Compound  Case  Method  Remark  Parent bulk phase energy with the monoclinic (P21/c) bulk set to zero [meV per cation]
a free-standing (111) film of 5 cation layers cut from rhombohedral (R3) HfO2  indexed on a 5.1 × 5.1 × 5.1 Å cell, with 4 H2O taken up on each face per 44 Å² cell, faces named by its polarization as cut  r2SCAN+rVV10  not checked against measurements  189.1
unsupported 3-cation-layer (001) slab cleaved from ferroelectric o-ZrO₂ (Pca21)  polarization along the c axis, (1×2) surface cell, 1 O²⁻ added to the positive side and 1 removed from the negative side per 53 Å²  one-shot HSE06 on r2SCAN+rVV10 orbitals and geometries  not checked against measurements  62.4
free-standing (110) slab of nonpolar orthorhombic (Pbcn) Hf₀.₅Zr₀.₅O₂ with 2 cation layers  clean slab, Hf and Zr on alternating planes, indexed to a 5.0 × 5.7 × 5.2 Å bulk cell  r2SCAN+rVV10  not checked against measurements  131.8